First-principles data

LiFe2ZnAs2 in No. 99, substitutional Ni impurity at the Li site, 1 in 4 / PBE / energy of substitution 1.11 eV
SbSeI in Pnma, P substituting for Se, 1 in 8 / PET-OMat-S (machine-learned potential) (remark: doubtful: it includes the strain energy of another functional's geometry) / energy of substitution 1.24 eV
RuCo2NiSi8 in No. 123, substitutional Al impurity at the Co site, 1 in 4 / LDA (remark: doubtful: it includes the strain energy of another functional's geometry) / energy of substitution 2.32 eV
Pt3SSe5 in Cm, P substituting for Se (site 5 of 5), 1 in 15 / r2SCAN+D3(BJ) / energy of substitution 0.40 eV
In3Ga2AlN6 in P3m1, Ge substituting for In (site 3 of 3), 1 in 9 / LDA (remark: doubtful: it includes the strain energy of another functional's geometry) / energy of substitution -0.69 eV
Au2P3 in C2/m, Cd substituting for Au (2-fold site), 1 in 12 / AM05 (remark: doubtful: it includes the strain energy of another functional's geometry) / energy of substitution 0.49 eV
Ir3Ge7-type molybdenum antimonide, substitutional Ge impurity at the Sb site (7-fold site), 1 in 28 / TPSS (remark: doubtful: it includes the strain energy of another functional's geometry) / energy of substitution 0.51 eV
Mo2S2SeTe in No. 156, substitutional As impurity at the Se site, 1 in 4 / PBE+D3(BJ) / energy of substitution 1.41 eV
Al3PSb2 in No. 8, substitutional Sn impurity at the P site, 1 in 5 / PET-MAD-S 1.6 (machine-learned potential) / energy of substitution 2.17 eV
ordered AlP0.5As0.5 in No. 115, substitutional Se impurity at the As site, 1 in 8 / PET-MAD-S 1.6 (machine-learned potential) / energy of substitution -0.47 eV
ordered Zr0.5Ti0.5O2 in No. 119, substitutional Sb impurity at the Ti site, 1 in 5 / PBE / energy of substitution 5.88 eV
ordered Sn0.2Si0.8C in No. 119, substitutional P impurity at the C site (site 1 of 3), 1 in 25 / PBE+D3 (remark: doubtful: it includes the strain energy of another functional's geometry) / energy of substitution 1.36 eV
Al3P2As in Imm2, Sn substituting for Al (next to 2 As and 2 P), 1 in 15 / BLYP (remark: doubtful: it includes the strain energy of another functional's geometry) / energy of substitution 2.88 eV
ordered Ge0.75Si0.25 in No. 31, substitutional Ga impurity at the Si site, 1 in 8 / PBEsol / energy of substitution 0.11 eV
LiCd in No. 227, substitutional Mn impurity at the Li site, 1 in 16 / LDA / energy of substitution 2.00 eV
ZrTi3Si4 in Pm, W substituting for Zr, 1 in 4 / vdW-DF-cx (remark: doubtful: it includes the strain energy of another functional's geometry) / energy of substitution 1.92 eV
GaAl2P3 in P1, Ge substituting for Al (site 2 of 4), 1 in 8 / r2SCAN (remark: doubtful: it includes the strain energy of another functional's geometry) / energy of substitution 2.18 eV
MoVS4 in No. 187, substitutional W impurity at the Mo site, 1 in 4 / vdW-DF (remark: doubtful: it includes the strain energy of another functional's geometry) / energy of substitution 0.22 eV
HfPtSe2Te2 in P3m1, Sb substituting for Te (next to 3 Pt), 1 in 8 / PET-OMat-S (machine-learned potential) (remark: doubtful: it includes the strain energy of another functional's geometry) / energy of substitution 0.44 eV
BaSi2 in Pnma, In substituting for Si (site 3 of 3), 1 in 16 / PET-OMat-S+D3(BJ) (machine-learned potential) / energy of substitution 0.56 eV
Sc2In2AlGaN6 in No. 25, substitutional Cd impurity at the In site (site 2 of 2), 1 in 4 / SevenNet-0 (machine-learned potential) / energy of substitution 0.50 eV
Ge9Si5 in No. 8, substitutional As impurity at the Si site (site 2 of 5), 1 in 15 / PBEsol (remark: doubtful) / energy of substitution 0.55 eV
ZrSnSe4 in No. 10, substitutional Te impurity at the Se site (next to 2 Sn and 1 Zr), 1 in 16 / PET-OMat-S (machine-learned potential) (remark: doubtful: it includes the strain energy of another functional's geometry) / energy of substitution 0.45 eV
PtNiAl3 in Cm, Zn substituting for Al (next to 6 Al, 2 Ni and 3 Pt), under -0.5% of biaxial strain in the (11-20) plane, 1 in 18 / r2SCAN (remark: doubtful: it includes the strain energy of another functional's geometry) / energy of substitution 0.95 eV
NaScO2 in No. 141, substitutional Zr impurity at the Sc site, 1 in 8 / PET-OMat-S (machine-learned potential) / energy of substitution 1.04 eV
TaMo4 in I4/m, Hf substituting for Ta, 1 in 5 / LDA (remark: doubtful) / energy of substitution 0.10 eV
eta-MgZn2 in P63/mmc, Pb substituting for Mg, 1 in 12 / PET-OMAD-S (machine-learned potential) / energy of substitution 0.90 eV
CdZn2O3 in No. 156, substitutional In impurity at the Cd site (site 2 of 2), 1 in 6 / TPSS (remark: doubtful: it includes the strain energy of another functional's geometry) / energy of substitution -1.33 eV
Hf3ZrO8 in P1, N substituting for O (site 8 of 8), 1 in 16 / r2SCAN (remark: doubtful: it includes the strain energy of another functional's geometry) / energy of substitution 5.26 eV
TaMoS4 in No. 187, substitutional Br impurity at the S site (next to 3 Ta), 1 in 16 / rev-vdW-DF2 (remark: doubtful: it includes the strain energy of another functional's geometry) / energy of substitution -0.03 eV
TaMoO4 in P-6m2, Ga substituting for Mo, 1 in 4 / rev-vdW-DF2 (remark: doubtful) / energy of substitution 4.07 eV
In3Ga2P3As2 in No. 8, substitutional Cd impurity at the In site (site 2 of 3), 1 in 9 / PBEsol (remark: doubtful: it includes the strain energy of another functional's geometry) / energy of substitution 0.88 eV